* wurtzite AlN (P6₃mc, No. 186), Zr_Al–Be_Al center, charge +1, spin 1/2, about C1 symmetry, nucleus: Al with 4 N at 1.87 to 1.90 Å, 1.89 Å from the atom with the most spin, the lower in isotropic coupling's size of 2 such: r2SCAN on HSE06 geometries (remark: the isotropic part lacks core polarization) isotropic ²⁷Al hyperfine coupling a -27.2 MHz, axial ²⁷Al hyperfine coupling b (A∥ = a + 2b) 0.78 MHz
* corundum (Al₂O₃), Zr_Al–Hf_Al center, charge -1, spin 1/2, about C1 symmetry, nucleus: Al with 6 O at 1.82 to 1.99 Å, 3.5 Å from the atom with the most spin: r2SCAN on HSE06 geometries (remark: the isotropic part lacks core polarization) isotropic ²⁷Al hyperfine coupling a 23.3 MHz, axial ²⁷Al hyperfine coupling b (A∥ = a + 2b) 0.40 MHz